First-principles data

Formula	Symmetry	System	Theory	DOS within ~0.2 eV of E_F [states/eV per atom]
NbAu4	I4/m	(110) slab, thickness t = 4.5 Å	HSE06 hybrid DFT	0.518